Calculated properties

| crystal | symmetry | method | formation energy [eV atom⁻¹] |
|---|---|---|---|
| Ag2LiRhH6 | Fm-3m, no. 225 | GGA-PBEsol | -0.03 |